First-principles data

formula  case  functional  result
P42/nmc tetragonal ZrO2, Mg on 3.12% of cation sites, compensating O vacancies on 1.56% of O sites  clamped to the polar phase's (111) plane at +1% biaxial strain, in its own lowest orientation, one quasi-random Zr31MgO63 cell  r2SCAN+rVV10  CN_eff(Mg) 4.7; mean bond distance of Mg to its bonded neighbours 2.063 Å; CN_eff(Zr) 6.5; mean bond distance of Zr to its bonded neighbours 2.151 Å; CN_eff(O) 3.3; mean bond distance of O to its bonded neighbours 2.149 Å
non-polar orthorhombic (Pbcn) HfO2 with Mg on 3.12% of the cation sites and compensating vacancies on 1.56% of the O sites  clamped to the polar phase's (111) plane at +3% biaxial strain, in its own lowest orientation, one quasi-random Hf31MgO63 cell  r2SCAN+rVV10  CN_eff(Mg) 4.9; mean bond distance of Mg to its bonded neighbours 2.039 Å; CN_eff(Hf) 5.8; mean bond distance of Hf to its bonded neighbours 2.086 Å; CN_eff(O) 2.9; mean bond distance of O to its bonded neighbours 2.086 Å